transition-state theory on rev-vdW-DF2//r2SCAN+rVV10 gives the reaction O-Sb(NMe2)2* + H2S → O-Sb(NMe2)(SH)* + HNMe2 (co-reactant's ligand exchange; following O-H* + Sb(NMe2)3 → O-Sb(NMe2)2* + HNMe2; the grafted Sb is bonded to one O of the surface) on α-cristobalite SiO2(101) terminated by 4.9 non-geminal single silanol groups per nm² (1.63 nm² slab cell) (remark: r2SCAN+rVV10 missed its lab check on barriers) a lg(r/s⁻¹) per free surface site, gas → TS, 1 Torr, 100 °C of 3.0, a lg(r/s⁻¹) per free surface site, gas → TS, 1 Torr, 200 °C of 2.7, a lg(r/s⁻¹) per free surface site, gas → TS, 1 Torr, 300 °C of 2.6, a lg(r/s⁻¹) per free surface site, gas → TS, 1 Torr, 400 °C of 2.5, a log10 of the rate constant in s⁻¹ from the adsorbed state at 100 °C of 8.3 and a log10 of the rate constant in s⁻¹ from the adsorbed state at 200 °C of 9.0.